According to r2SCAN+rVV10, gamma-InSe has a rms displacement along one axis at 298 K (In) of 0.134 Å and a rms displacement along one axis at 298 K (Se) of 0.130 Å.
According to r2SCAN+rVV10, Hf1 Mn1 Se4 (No. 10) has a rms displacement along one axis at 298 K (Mn) of 0.092 Å, a rms displacement along one axis at 298 K (Hf) of 0.106 Å and a rms displacement along one axis at 298 K (Se) of 0.097 Å.
According to r2SCAN, Mn2Co21B6 (Fm-3m) has a rms displacement along one axis at 298 K (Mn) of 0.078 Å, a rms displacement along one axis at 298 K (Co) of 0.069 Å and a rms displacement along one axis at 298 K (B) of 0.079 Å.
According to r2SCAN, Mg31ZnO32 (Pm-3m) has a rms displacement along one axis at 298 K (Mg) of 0.063 Å, a rms displacement along one axis at 298 K (Zn) of 0.066 Å and a rms displacement along one axis at 298 K (O) of 0.063 Å.
According to r2SCAN+rVV10, Cu1 In1 Se2 (No. 121) has a rms displacement along one axis at 298 K (Cu) of 0.171 Å, a rms displacement along one axis at 298 K (In) of 0.141 Å and a rms displacement along one axis at 298 K (Se) of 0.140 Å.
At the r2SCAN+rVV10 level, Ca1 La2 Se4 (No. 10) shows a rms displacement along one axis at 298 K (Ca) of 0.107 Å, a rms displacement along one axis at 298 K (La) of 0.098 Å and a rms displacement along one axis at 298 K (Se) of 0.102 Å.
At the r2SCAN level, Ruddlesden-Popper Sr2TiO4 shows a rms displacement along one axis at 298 K (Sr) of 0.079 Å, a rms displacement along one axis at 298 K (Ti) of 0.063 Å and a rms displacement along one axis at 298 K (O) of 0.087 Å.
At the r2SCAN level, titanite-type NaTiO(PO4) shows a rms displacement along one axis at 298 K (Na) of 0.144 Å, a rms displacement along one axis at 298 K (Ti) of 0.068 Å, a rms displacement along one axis at 298 K (P) of 0.063 Å and a rms displacement along one axis at 298 K (O) of 0.085 Å.